Within HSE06 on r2SCAN geometries, an O atom (bonded to 1 In and 2 Ga at 1.88 to 2.11 Å) in amorphous In-Ga oxide (In:Ga = 2:1) (defect-free, quenched sample 3) (remark: such values missed their lab check; a learned potential made the glass) is found to have a ¹⁷O quadrupole coupling constant (C_Q) of 4.69 MHz.

Within DFT (PBEsol), a Fe interstitial (Fe_i) in zircon-type ZrSiO4 (lowest-energy structure on the migration pathway) (remark: the supercell may bias an open shell's anisotropy; not checked against measurements) is found to have a lowest of the three principal elastic dipole components, charge +3, Fermi level pinned to the VBM (positive = lattice dilation) of 11.8 eV, an elastic dipole P_mid (intermediate eigenvalue, positive for outward expansion of the crystal), charge +3, EF = VBM of 12.9 eV and a largest eigenvalue of the defect force-dipole tensor at charge +3, with the Fermi level at the valence band edge (positive when the defect expands the lattice) of 20.3 eV.

Ge-site Au (Au_Ge) in alpha-quartz GeO2 in P3_121, #152 was studied in r2SCAN with HSE06 band edges (remark: not converged with the cell's size; spin-orbit coupling matters here, and is left out; less sure for a partly filled d or f shell; a charge may not be stable; an unsure finite-size correction; the carriers may be the host's own; the host's gap may be too narrow), where its trap level Et − Ev (+3/+4) equals 0.00 eV and its trap depth Ec − Et (+3/+4) equals 5.48 eV.

N at a vacancy trap on the Ti sublattice of TiSi2 in Cmcm, #63 was studied in r2SCAN meta-GGA (remark: not checked against measurements), where its log₁₀ cv for 50% N trapping at 100 °C (cv in vacancies per host atom) equals -15.2, its log₁₀ cv for 50% N trapping at 400 °C (cv in vacancies per host atom) equals -8.7 and its log₁₀ cv for 50% N trapping at 800 °C (cv in vacancies per host atom) equals -5.8.